Simulation summary

## MnSc7V8O32 (P1)
r²SCANh results
calculated band-gap energy: 2.22 eV